AuGaSeTe [R3m, #160], biaxially strained by -0.5% in the (0001) plane by AM05 -> volume 28 Å³/atom
MgPb3O4 [I4mm], +1.5% biaxial strain in the (001) plane by rev-vdW-DF2 -> lattice constant a 5.778 Å, lattice constant c 9.345 Å, density 7.556 g/cm³, mean distance to the nearest neighbour 2.151 Å, shortest distance from Pb to its first shell of neighbours 2.356 Å, longest distance from Pb to its first shell of neighbours 2.365 Å
PtNiCu6 [P4/mmm] by PET-OMat-S (machine-learned potential) -> lowest optical phonon at the zone centre (negative if imaginary) 101.5 cm⁻¹
Sr2TiSnO6 [I4/m, #87], (001) biaxial strain, ε_∥ = +1%, ε_⊥ = 0 by PET-MAD-S 1.6 (machine-learned potential) -> energy relative to the unstrained cell 2.867 meV/atom, mean in-plane stress, positive in tension 3.568 GPa